DFT results

We ran PBEsol on a neutral Ti interstitial (Ti<sub>i</sub>) in cubic rubidium hexafluorotitanate(IV) in Fm-3m (calculated in a cell of 36 atoms) and found that its theoretical widest gap near the Fermi level is 4.779 eV and its theoretical gap between filled and empty levels is 0.000 eV.
We ran rVV10 on a nanosheet of PdSeO<sub>3</sub> (palladium(II) selenite) in C2/m (layer count 1) and found that its cleavage energy is 0.5 J/m².
We ran PET-OMAD-S (machine-learned potential) on Mg4Rh5Zn in P4/mmm and found that its volume is 14 Å³ per atom.
When a neutral Ta-on-Si antisite defect (TaSi) in TaSiC<sub>2</sub> in R3m (calculated in a cell of 28 atoms) is calculated with PBEsol, the density of states within about 0.4 eV of the Fermi level is 0.346 states/eV per atom.
We ran r2SCAN+SOC on the (001) surface of Y2Hf2N3 in C2/m (16.4 Å film) and found that its work function is 3.7 eV.
We ran MS-PBEl on Ru at the Mg position (Ru<sub>Mg</sub>) in spinel MgV<sub>2</sub>O<sub>4</sub> (1 out of 4) (remark: not the ground state) and found that its density of states within about 0.4 eV of the Fermi level is 0.450 states/eV per atom, its spin polarisation near the Fermi level is 99.51 %, its net spin moment of the cell is 18 μB and its largest spin moment on one atom is 1.892 μB.
We ran r2SCAN+D3(BJ)-ATM on a neutral P vacancy in CrVO4-type PVO4 in Cmcm (36-atom cell) (remark: not the ground state) and found that its net spin moment of the cell is 7 μB and its largest spin moment on one atom is 1.296 μB.
When the titanium molybdenum carbide Ti<sub>2</sub>Mo<sub>2</sub>C<sub>3</sub> in P-1 is calculated with r2SCAN, the density of states within about 0.4 eV of the Fermi level is 0.439 states/eV per atom.
When a neutral Ge vacancy defect (VGe) (5-fold site) in Zr<sub>3</sub>Ge<sub>3</sub>N<sub>8</sub> in Imm2 (vs. pure elements, 28 atoms/cell) is calculated with r2SCAN, the formation energy is 3.1 eV.
We ran HSE06 on the (11-20) surface of GaBP2 in P3m1 (7.0 Å film) and found that its theoretical smallest direct gap is 2.010 eV.
When La at the Sr position (LaSr) in Sr-Ca-Cu compound SrCa<sub>2</sub>Cu<sub>2</sub> in P4/mbm (1 out of 6) is calculated with r2SCAN+D4, the substitution energy is -0.3 eV.
When Li4Al3GaSe8 in I-4m2 is calculated with HSE06, the energy of mixing from LiGaSe2 and LiAlSe2 in the P-4m2 structure is 0.316 meV/atom.
We ran r2SCAN on F at the O position (FO) (next to 1 Si) in HfTi<sub>2</sub>SiO<sub>8</sub> in P2 (1 out of 16) and found that its net spin moment of the cell is 1 μB and its largest spin moment on one atom is 0.549 μB.
We ran PBEsol on a (010) slab of titanium antimonide Ti<sub>5</sub>Sb in Cmmm (film thickness 19.5 Å) and found that its work function is 4.5 eV.
We ran r2SCAN+D3(BJ) on a neutral C vacancy defect (Va<sub>C</sub>) (site 4 of 6) in tantalum niobium vanadium carbide Ta<sub>3</sub>NbV<sub>2</sub>C<sub>6</sub> in P3m1 (calculated in a cell of 48 atoms) and found that its density of states within about 0.4 eV of the Fermi level is 0.398 states/eV per atom.
When a (10-10) slab of Au-Al compound Au<sub>5</sub>Al in P-62m (film thickness 4.3 Å) is calculated with HSE12s (remark: doubtful: the k-mesh, or the interpolation on it, may be too coarse), the work function is 4.8 eV.
When CaSn2Te3 in Immm is calculated with r2SCAN, the mean electron effective mass is 0.13 electron masses.
When a neutral interstitial O atom (O<sub>i</sub>) in AlB2-type uranium diboride (calculated in a cell of 36 atoms) is calculated with r2SCAN, the largest shift of a host atom is 0.247 Å.
We ran r2SCAN+D3(BJ) on Ca substituting for Ti in rutile TiO2 in P42/mnm (1 in 16) (remark: doubtful: the moment doesn't fit the electron count, so bands are partly filled on this k-mesh) and found that its theoretical widest gap near the Fermi level is 2.102 eV and its theoretical gap between filled and empty levels is 0.000 eV. Experimentally, undoped TiO2 (rutile, P42/mnm) has a band gap of 3.0 eV.
When Pb<sub>3</sub>SnS<sub>2</sub>Se<sub>2</sub> in Cmmm is calculated with r2SCAN, the lattice constant a is 8.543 Å, the lattice constant b is 12.10 Å and the lattice constant c is 4.270 Å.
When a neutral Cu vacancy defect (VCu) in copper tin gallium oxide CuSn<sub>2</sub>GaO<sub>4</sub> in C2/m (calculated in a cell of 32 atoms) is calculated with HSE06, the theoretical widest gap near the Fermi level is 1.560 eV and the theoretical gap between filled and empty levels is 0.000 eV.
When Mo substituting for Se in trigonal Se in P3121 (5.56% Mo) is calculated with PBEsol+SOC (remark: doubtful: the moment doesn't fit the electron count, so bands are partly filled on this k-mesh), the theoretical gap between filled and empty levels is 0.000 eV.
We ran r2SCAN on a neutral Y vacancy in Y2Ir4RhB4 in Fmmm (33-atom cell, from the pure elements) and found that its formation energy is 3.2 eV.
When Ge at the Si position (GeSi) in scandium zirconium titanium silicide ScZr<sub>4</sub>TiSi<sub>4</sub> in P4/m (1 out of 16) is calculated with LDA (remark: doubtful: it includes the strain energy of another functional's geometry), the substitution energy is 0.1 eV.